Calculated properties

r2SCAN predicts that Si3C (P21/m) has a mean distance from the Si site to its first shell of neighbours of 2.157 Å.
PBE gives Si4N4SO (Cm) a mean distance from the Si site to its first shell of neighbours of 1.732 Å.
LDA predicts that Ir2Au2Ga3Si3 (Pm) has a mean distance from the Si site to its first shell of neighbours of 2.777 Å.
PBE gives ZrSi3O8 (Cm) (remark: doubtful: the result may have an error that comes from the set-up or the analysis) a mean distance from the Si site to its first shell of neighbours of 1.808 Å.